Calculated properties

compound; system; functional; shortest B-Ru distance from the solute [Å]; Bader charge of the B solute [e]; Voronoi volume of the B solute [Å³]
B at the Σ7 (0001) twist grain boundary in hcp Ru; most stable site, one solute atom per 1.33 nm²; r2SCAN; 2.00; -0.06; 9.4